DFT results

formula & symmetry & case & method & remark & result \\
\hline
bare tungsten(110) & - & reaction [C4H9N]H* + HfCp(NMe2)3 → [C4H9N]Hf(C5H5)(NMe2)2* + HNMe2 (HfCp(NMe2)3 = (cyclopentadienyl)tris(dimethylamido)hafnium) at a full inhibitor layer of butylamine (bound by BuNH2 → C4H10N* + ½ H2; 6.1 per nm²), surface cell area 1.48 nm², p = 10 Pa & transition-state theory on r2SCAN+rVV10 & not checked against measurements; from a constrained structure, not a true saddle; with estimated vibrations & log₁₀ of the Arrhenius prefactor for the surface reaction starting from the adsorbed state, in s⁻¹, at 250 °C 8.2; log10 of the first-order rate constant for reaction of the adsorbed species, in s⁻¹, at 250 °C -108.8 \\
dissociation of adsorbed SiCl$_2$I$_2$ into SiClI$_2$* and Cl* on Si-terminated NbSi$_2$(10-12) & - & - & rev-vdW-DF2 & not checked against measurements & reaction energy with each species adsorbed separately -1.45 eV \\
monoclinic HfO$_2$ & P2$_1$/c & vacancy on the O sublattice (VO), charge -2, spin 1, on the O site with 4 Hf at a mean 2.20 Å, about C1 symmetry, nucleus: O with 4 Hf at 2.11 to 2.25 Å, 4.53 Å from the atom with the most spin & DD-PBE0 on HSE06 geometries & the ground state is unsure & isotropic part of the ¹⁷O hyperfine tensor -2.10 MHz; ¹⁷O dipolar hyperfine coupling T (A∥ = a$_{iso}$ + 2T) -1.66 MHz; eQV_zz/h at the ¹⁷O nucleus 0.45 MHz; spin density integrated over the atom's Voronoi cell 0.044 electrons \\
NiSi$_2$ & Fm-3m & unsupported nanowire of diameter 1.66 nm with its axis along [110], made, 63 atoms per unit cell, composition Ni$_{21}$Si$_{42}$ & r2SCAN meta-GGA & not checked against measurements & excess energy with respect to bulk at 0 K 0.293 eV atom⁻¹; excess energy per unit nominal surface area at 0 K 1.50 J/m² \\
reaction Al(dmap)(CH3)* → Al(dmap)* + CH3* on Cu(111) & - & dmap: 1-dimethylamino-2-propoxide & RPBE//rev-vdW-DF2 & this method puts whole depositions too far uphill & reaction energy with each species adsorbed separately 0.30 eV \\
zinc blende AlAs & - & interstitial H atom (H$_{i}$), in the q = +1 charge state & PBEsol (partly with r2SCAN force constants) + T-matrix & not checked against measurements; the defect's scattering is probably a little low; a weak resonance can come from the cell's size; rough, as an atom is too loosely held to be harmonic & frequency of resonant phonon scattering 0.60 THz \\
interstitially incorporated Y in amorphous W$_2$N & - & initial guess: largest voids, structure relaxed, mean across sites & r2SCAN meta-GGA & a learned potential made the glass & atoms-in-molecules (AIM) charge on Y in its relaxed site 1.84 e; Bader atomic volume of Y in the relaxed resting position 12.8 Å³; atomic magnetic moment of Y at a local energy minimum 0.0 μB; nearest-neighbour distance from Y at its equilibrium position 2.26 angstrom \\
cyclo[C(CHC)CH(O)CHCCHCH]_ads → cyclo[C(CHC)CH(O)CHCCCH]_ads + H_ads at the ruthenium (10-11) surface & - & - & RPBE//rev-vdW-DF2 & not checked against measurements & reaction energy with each species adsorbed separately 0.04 eV \\
gaseous S(O)H2 & - & name: dihydridooxosulfur & binary-encounter-Bethe (BEB) theory on Hartree-Fock orbitals with an ωB97M-V threshold & not checked against measurements & peak electron-impact TICS 5.35 Å²; energy of the electron-impact ionisation cross-section maximum 81 eV \\
first transition state in the aqueous oxidation of the Si-Si bond of SiH2(OH)-SiH2SiH3 (a cluster model of silicon) by HO2⁻ & - & 3 further explicit waters, etchant at 1 mol/L, multistep oxidation; at this point: Si-O forms & B3LYP-D4/C-PCM & - & r(Si–Si_leaving) 2.343 angstrom; magnitude of the imaginary vibrational frequency 61 cm-1; d(Si–O) of the forming bond 2.429 angstrom; attack angle relative to the bond to the leaving group 77 deg \\
SiBCN glass (H atomic fraction 8%, model stoichiometry Si$_{28}$B$_{24}$N$_{54}$C$_8$H$_{10}$) & - & reaction Si-C + NH3 → Si-NH2 + H-C of one molecule with one Si-C bond, a single 1.93 Å bond, picked for its low TS energy, between the attacked Si (bound to 3 N, 1 C) and the leaving C (bound to 2 B, 2 Si, angles to the bond 95°, 112°, 129°) & PBE0-D3(BJ) on r2SCAN+rVV10 geometries & the same calculation in r2SCAN+rVV10 missed its lab check on reaction energies; the glass is a bond-switching model; this glass's gap and easiest reactions may be those of defects & E(product) − E(empty glass) − E(free molecule) -0.69 eV \\
wurtzite GaN & P6$_3$mc & substitutional Sb impurity at the N site (SbN), total spin moment of 1 μB in the +1 charge state and 0 μB in the 0 charge state & HSE06 hybrid DFT & such values missed their lab check & full width at half maximum of the emission band at 0 K for electron capture at charge +1 0.39 eV; emission FWHM at 0 K for hole capture in charge state 0 0.36 eV \\
OH-terminated a-WO$_3$ (4.1 OH/nm²) as a model for tungsten native oxide & - & reaction C4H9S* + H2O → BuSH + OH* at a full inhibitor layer of butanethiol (bound by BuSH + OH* → C4H9S* + H2O; 4.1 per nm²), supercell area of 1.46 nm² & r2SCAN+rVV10 & this method missed its lab check on layers' densities and losses; one patch of a glass that a learned potential made & reaction energy from the separated reactants to the adsorbed products -0.64 eV; ΔE$_r$ for non-interacting reactants going to non-interacting products -0.08 eV; product desorption energy 0.55 eV \\
O$_2$ molecule at an interstitial site in amorphous InGaZnO with an In:Ga:Zn ratio of 4:1:1 & - & void-adjacent site, q = 0 geometry: triplet O$_2$, d(O–In) = 2.49 Å, no metal bond on the second O & HISS & a learned potential made the glass; not checked against measurements, and a related check on crystals missed; one site in one model & (2-/0) defect level below the bottom of the conduction band 1.17 eV \\
W(PF$_3$)$_3$ → W(PF$_3$)$_2$ + PF$_3$ (gas phase) & - & - & r2SCAN-D4//ωB97X-D3(BJ) & not checked against measurements & dissociation energy at 0 K 3.00 eV \\
amorphous SiO$_2$ film surface with an areal OH density of 4.1/nm² & - & reaction [C2H3O2]* + Ru(EtCp)(dmpd) → dmpd* + [C2H3O2]Ru(EtCp) (Ru(EtCp)(dmpd) = (2,4-dimethylpentadienyl)(ethylcyclopentadienyl)ruthenium) at a full inhibitor layer of acetic acid (bound by AcOH + OH* → C2H3O2* + H2O; 3.4 per nm²), less one molecule per cell,, surface cell area 1.45 nm², p = 10 Pa & transition-state theory on optB88-vdW//r2SCAN+rVV10 & not checked against measurements; a higher saddle may lie on the way; from a constrained structure, not a true saddle; one patch of a glass that a learned potential made; the slab has a lower form; with estimated vibrations & log10 of the first-order rate constant for reaction of the adsorbed species, in s⁻¹, at 250 °C -26.4 \\